Computed values

We ran GW (G0W0 from PBEsol) on the (101̄0) face of KRhSe₂ (P3̄m1) (9.9 Å thick film) and found that its calculated minimum direct energy gap is 1.085 eV. When the (100) face of BaAgSn (P4/nmm) (7.3 Å thick film) is calculated with HSE (remark: doubtful: it includes the strain energy of another functional's geometry), the specific surface energy is 0.61 J/m^2. When Ti(Sn) in A15 V₃Sn (Pm3̄n) (1 of 8 replaced) is calculated with HSE, the DOS near E_F (about ±0.4 eV) is 0.828 states/eV per atom. We ran LDA on HfMoO5 (Pm) (remark: doubtful) and found that its hole effective mass m_h* harmonically averaged over directions is 2.515 m_0. We ran HSE on CdMg2ZnTe4 (Pmm2) and found that its hole effective mass m_h* harmonically averaged over directions is 0.327 m_0 and its formation energy referenced to the Pmm2 phases of CdZn₃Te₄ and CdMg₃Te₄ is 6.475 meV per atom. When Sc(Ir) in CsCl-type IrAl (12.5% Sc substitution) is calculated with GGA-PBEsol, the DOS near E_F (about ±0.4 eV) is 0.451 states/eV per atom. When Va(Hf)⁰ (site 4 of 6) in Hf₆TiC₅N₂ (Cm) (calculated in a cell of 42 atoms) is calculated with r²SCAN, the mean outward NN displacement Δr around the defect is 0.120 Å and the maximum change in position of a host atom is 0.125 Å. We ran r²SCAN on a neutral O interstitial in Ti3SiN2 (P63/mmc) (48-atom cell, from the pure elements) and found that its formation energy E_f is -2.35 eV. We ran HSE on Ge(As) in In₄P₃As (Pmm2) (1 of 4 replaced) and found that its calculated maximum bandgap in the neighbourhood of the Fermi energy is 0.820 eV and its calculated HOMO-LUMO gap is 0.000 eV. We ran WC on Zn(Al) (site 2 of 4) in Hf₃NbAl₈ (Cm) (1 of 24 replaced) (remark: doubtful: it includes the strain energy of another functional's geometry) and found that its ΔE_sub is -0.45 eV. When P(As) (next to 6 Hf) in Hf₃ZrBi₂As₂ (P3m1) (1 of 8 replaced) is calculated with r²SCAN, the DOS near E_F (about ±0.4 eV) is 0.294 states/eV per atom. We ran BLYP on Al(Ir)⁰ in IrCoNi₂Al₄ (I4mm) (calculated in a cell of 32 atoms) and found that its DOS near E_F (about ±0.4 eV) is 0.465 states/eV per atom.